DFT results

Within PET-MAD-S 1.6 (machine-learned potential), GaAl2B2P5 [R3m, #160] (remark: without LO-TO splitting) is found to have a highest phonon wavenumber at q = 0 (without LO–TO splitting) of 753 1/cm.

GdCdAsO [P4/nmm] (-0.8% biaxial strain in the (001) plane) was studied in r2SCAN, where its cell volume per atom equals 19.2 Å3/atom.

Within RPA@r2SCAN, 1T-PtSe2 [P-3m1] is found to have a total-energy difference E − E_P21/c of -96.12 meV/atom.

Within SevenNet-l3i5 (machine-learned potential), CaAgTe2 [P4/mmm, #123] (remark: without LO-TO splitting) is found to have a highest phonon wavenumber at q = 0 (without LO–TO splitting) of 187 1/cm.

BiCrCl6 [C2, #5] (parallel spin alignment) was studied in HISS, where its max. atomic spin moment m_s equals 2.798 Bohr magnetons.

Within HISS, ScTaZn4 [P63mc, #186] is found to have a min. optical phonon freq. at Γ (imag. as negative) of 50.35 1/cm.

LaNbP2 [R-3m] was studied in PBEsol, where its θ_D from elastic constants equals 404.5 K.

Pb7Si [P-4m2, #115] was studied in PBEsol, where its formation enthalpy equals 0.37 eV/atom.

Within BEEF-vdW, FeIr3 [Pm-3m, #221] (-1.6% uniaxial strain parallel to [001]) is found to have a cell volume per atom of 14.0 Å3/atom.

Within vdW-DF2, BaTaAs2 [P63/mmc, #194] is found to have a formation enthalpy of -0.61 eV/atom.

Within BEEF-vdW, KHSe [P21/m, #11] (remark: doubtful: it relaxed to a cell whose proportions differ from the given one's by over 8%) is found to have a min. optical phonon freq. at Γ (imag. as negative) of 39.74 1/cm.

Within v2-sregTM, MnPtGe [P63/mmc, #194] is found to have a N(E) within ~0.2 eV of E_F of 0.526 states/eV per atom, an electron spin polarization in an energy window around E_F of -29.60 % and a max. atomic spin moment m_s of 3.467 Bohr magnetons.

ordered Sn0.5Si0.5O2 [Pmma, #51] was studied in PBEsol, where its ΔE relative to the F-43m configuration equals 29.10 meV/atom.

Mg4Cd4Te3SSe4 [P1, #1] was studied in PET-OMat-S (machine-learned potential), where its G_H equals 16.80 GPa, its polycrystalline Young's modulus (Hill) equals 42.61 GPa, its polycrystalline Poisson's ratio ν (Hill average) equals 0.268, its polycrystalline longitudinal elastic wave velocity v_l equals 3.136 km s⁻¹, its S-wave velocity of the polycrystalline material equals 1.765 km s⁻¹ and its θ_D from elastic constants equals 201.1 K.

LiLa2NbO6 [P21/c, #14] (biaxially strained by -2.4% in the (001) plane) was studied in HSE06, where its longest La bond length in the first coordination shell equals 2.898 Å and its strain perpendicular to the (001) plane equals 2.546 %.

Within r2SCAN, LaYMn2Al6 [Fm-3m, #225] is found to have a formation enthalpy of -0.24 eV/atom.